Calculated properties

According to r2SCAN+rVV10, Ag3S2SbSe2(1 0 0) surface (space group C2) (outermost layer Ag, subsurface Se) has a calculated surface band gap of 0.54 eV.
According to r2SCAN with HSE06 band edges, an oxygen self-interstitial in B-tantalum pentoxide (defect formation energy minimized over growth conditions) has a midgap formation energy of 3.00 eV.
At the r2SCAN with HSE06 band edges level, gadolinium at the silver position in Ag2AsO6V (space group P-1) (2i Wyckoff site with reduced coordinates (0.11, 0.39, 0.21)) (remark: further charges may be stable; 4f levels left out) shows a (+1/+2) charge transition level above the VBM of 1.90 eV and a (+1/+2) charge transition level below the CBM of 1.01 eV.
According to hybrid DFT (HSE06), AtO2Ta (space group Cmcm) has a calculated single-layer band gap of 0.91 eV.
According to DFT (r2SCAN), a random mixed crystal of GdAl0.875Sc0.125O3 (space group Pnma) has a formation energy from the elements of -3.59 eV atom⁻¹.
According to DFT (r2SCAN), B7MnTb3(0 0 1) surface (space group Cmcm) (outermost layer Tb, subsurface B and, on the other side, outermost layer B, subsurface B and TbMnB) has a surface energy γ̄ (mean of top and bottom surfaces) of 2.31 J/m2 and a mean tensile surface stress averaged over in-plane directions of 2.0 N/m.
At the r2SCAN+rVV10 level, CaCoSi(0 0 1) surface (space group P4/nmm) (outermost layer Ca, subsurface Si) shows an E_cleav of 67.1 meV/Å^2 and a direction-averaged surface stress (tensile positive) of 0.6 N/m.
At the r2SCAN+rVV10 level, SrPb2O2Br2 (space group C2/m) shows a mean atomic volume of 25.3 Å3/atom.
At the DFT (r2SCAN) level, a neutral vacancy on the fluorine sublattice in B3FO9Sr5 (space group Pnma) (F-rich growth conditions) shows an E_form of 6.72 eV.
According to hybrid DFT (HSE06), hydrogen in an interstitial position in AgAl2CuTe4 (space group I-4) has a (-1/+1) charge transition level above the VBM of 0.67 eV and a (-1/+1) charge transition level below the CBM of 1.45 eV.
According to DFT (r2SCAN), Cd5O6Zn(1 1 -1) surface (space group C2/m) (outermost layer O, subsurface 2 Cd) has a direction-averaged surface stress (tensile positive) of 0.8 N/m.
At the r2SCAN with HSE06 band edges level, Li on Sr's site in Sr6Sc2Al4O15 (space group C2) (site 4c at 0.17 0.53 0.5, in the growth that favours it most) shows a midgap formation energy of 0.54 eV.
According to r2SCAN+rVV10 with HSE06 band edges, P on S's site in CsPrS2 (space group R-3m) (remark: further charges may be stable) has a ZPL energy for electron capture by the 0 charge state of 1.60 eV, a Franck–Condon relaxation energy on electron trapping by the 0 charge state of 0.54 eV, a mean energy of the phonons coupled to electron capture by a center of charge 0 of 23 meV, a Huang–Rhys factor (lower bound) for electron capture in the 0 charge state of 23.6, a classical electron capture barrier for charge state 0 of 0.52 eV and an emission peak energy for radiative electron capture in charge state 0 of 1.06 eV.
At the r2SCAN with HSE06 band edges level, silicon at the phosphorus position in zuktamrurite (iron diphosphide) (defect formation energy minimized over growth conditions) shows a defect formation energy ΔH_D,q (q = +1, E_F = E_V) of 0.69 eV, a defect formation energy ΔH_D,q (q = 0, E_F = E_V) of 1.10 eV and a defect formation energy ΔH_D,q (q = -1, E_F = E_V) of 1.79 eV.
At the r2SCAN with HSE06 band edges level, Zr on Sc's site in LiScO2 (space group I41/amd) (remark: further charges may be stable) shows an emission bandwidth at 300 K for hole capture by a center of charge 0 of 0.70 eV.
At the r2SCAN+rVV10 level, Se6TiZr2(2 0 -1) surface (space group C2/m) (outermost layer 3 Se, subsurface Zr2Ti) shows an out-of-plane displacement of outer selenium atoms (positive away from the slab centre) of 0.01 Å.
According to r2SCAN with HSE06 band edges, a tin-on-bismuth antisite in Bi12O20Sn (space group I23) has a (-1/+1) charge transition level above the VBM of 2.13 eV and a (-1/+1) charge transition level below the CBM of 1.38 eV.
At the hybrid DFT (HSE06) level, the (001) surface of AgOF (space group P-1) (ending in half a plane of O over half a plane of O and Ag, from the bulk band edges) shows an electron affinity χ of 4.20 eV.
At the hybrid DFT (HSE06) level, Mn on Al's site in wurtzite AlN (space group P63mc) shows a μ_spin(q = +2) of 2 μB, a μ_spin(q = +1) of 3 μB, a μ_spin(q = 0) of 4 μB and a μ_spin(q = -1) of 5 μB.
According to r2SCAN+rVV10, BaCu2Te2(1 0 0) surface (space group Pnma) (outermost layer Ba, subsurface Te, from the bulk band edges) has an ionisation energy of 3.53 eV.
According to DFT (r2SCAN), a random mixed crystal of Nb0.75Ti2.25Se4 (space group P6_3/m) has a mean magnitude of m_s(Ti) inside atomic spheres of 0.49 μB.
According to r2SCAN+rVV10, the (100) surface of Ba2TiS4 (space group Pnma) (ending in Ba over 2 S, S, Ti and BaS) has an occupied surface-state energy referenced to the valence band top of 0.38 eV and a direction-averaged surface stress (tensile positive) of 0.3 N/m.
According to r2SCAN with HSE06 band edges, lithium at the zinc position in AlInO4Zn (space group Cmcm) (defect formation energy minimized over growth conditions) (remark: further charges may be stable) has a defect formation energy ΔH_D,q (q = 0, E_F = E_V) of 1.11 eV and a defect formation energy ΔH_D,q (q = -1, E_F = E_V) of 2.42 eV.
At the DFT (r2SCAN) level, the (101) surface of T′-Nd2CuO4 (space group I4/mmm) (ending in O over Nd, from the bulk band edges) (remark: 4f levels left out) shows an electron affinity χ of 4.59 eV.
According to r2SCAN with HSE06 band edges, carbon at the oxygen position in lead tetraborate (space group Pmn2_1) (Wyck. 4b, frac. coords. 0.22 0.87 0.32) (remark: further charges may be stable) has a (+2/+4) charge transition level above the VBM of 1.37 eV, a (+2/+4) charge transition level below the CBM of 4.26 eV, a (0/+2) charge transition level above the VBM of 1.66 eV, a (0/+2) charge transition level below the CBM of 3.96 eV, an acceptor ionization energy (-1/0) of 1.95 eV and a (-1/0) charge transition level below the CBM of 3.67 eV.
According to r2SCAN with HSE06 band edges, a tantalum self-interstitial in BiO19Ta7 (space group P-6c2) (remark: further charges may be stable) has a number of unpaired electrons per defect of charge +5 of 0.00, a number of unpaired electrons per defect of charge +4 of 1, a number of unpaired electrons per defect of charge +3 of 0.00 and a number of unpaired electrons per defect of charge +1 of 0.00.
According to r2SCAN+U+rVV10, Br6MnV2 (space group C2/m) has an energy above the hull (EAH) of 0.0 meV/atom and a theoretical density of 4.51 g/cm3.
According to hybrid DFT (HSE06), a silicon-on-phosphorus antisite in chalcopyrite cadmium silicon phosphide has a (0/+1) charge transition level above the VBM of 0.31 eV, a donor ionization energy (0/+1) of 1.70 eV, an acceptor ionization energy (-1/0) of 0.80 eV and a (-1/0) charge transition level below the CBM of 1.21 eV.
At the r2SCAN with HSE06 band edges level, nitrogen at the oxygen position in CaO5Te2 (space group P2_1/c) (at (0.2, 0.52, 0.85) on a 4e lattice site) shows a full width at half maximum of the emission band at 300 K for electron capture at charge 0 of 0.68 eV.
According to DFT (r2SCAN), a dilute As solute in Mn5Si3-type Zr5Si3 (space group P63/mcm) (remark: it replaces Si; with a chemical potential of -1.84 eV for the replaced atom) has a heat of solution with respect to the pure elemental solute of -2.61 eV.
According to r2SCAN+rVV10 with HSE06 band edges, N on Se's site in CsTmZnSe3 (space group Cmcm) (site 4c at 0 0.95 0.25, in the growth that favours it most) (remark: further charges may be stable) has a midgap formation energy of 1.20 eV.
According to hybrid DFT (HSE06), the (001) surface of Ru2Ge3 (space group P-4c2) (ending in 2 Ge over Ru, from the bulk band edges) has an ionisation energy of 4.24 eV.